Computed values

- MoO2Br2* + SiI3* → MoO2Br* + SiBrI3* on Mo/Si-terminated t-MoSi2(110): RPBE//rev-vdW-DF2 (remark: a much lower path may exist) activation energy Ea (reference: reactants adsorbed separately) 1.26 eV
- reaction Rh(C2H4)2(Cp)* + O* → Rh(cyclo[CCHCHCHCH])(C2H4)2* + OH* on Rh(211) precovered with 7.9 O per nm², surface cell area 1.78 nm²: rev-vdW-DF2 (remark: this method missed its lab check on clean surfaces' barriers; the layer rearranges into a higher form than its reference, and a lower one may exist; an adsorbate's ring lies on the surface, and has nearly left its metal; an adsorbed state may be short-lived) activation energy Ea (reference: reactants adsorbed separately) 1.24 eV
- the reaction ZrBr4* + H* → ZrBr3* + HBr* on Al-terminated D023-ZrAl3(110): rev-vdW-DF2 (remark: this method missed its lab check; the path's real top is probably higher; only an estimate, as no saddle converged) activation energy Ea (reference: reactants adsorbed separately) 2.29 eV
- conversion of adsorbed Al(CH3)2 and adsorbed Ti(CH3)Cl3 into adsorbed Al(CH3)2Cl and adsorbed Ti(CH3)Cl2 on Al-terminated Al3Ti(110): RPBE//rev-vdW-DF2 (remark: further bonds break past the saddle) activation energy Ea (reference: reactants adsorbed separately) 0.56 eV
- surface step RuHCl3* + H* → RuCl3* + H2* on the Al/Ru-terminated (110) face of RuAl: RPBE//rev-vdW-DF2 (remark: the path's real top is probably higher; probably too high; only an estimate, as no saddle converged) activation energy Ea (reference: reactants adsorbed separately) 0.78 eV
- cyclo[CH(O)CHCHCH2CHCH](ads) + O(ads) → cyclo[CH(O)CHCHCHCHCH](ads) + OH(ads) on Ir(100): rev-vdW-DF2 (remark: this method missed its lab check) activation energy Ea (reference: reactants adsorbed separately) 0.99 eV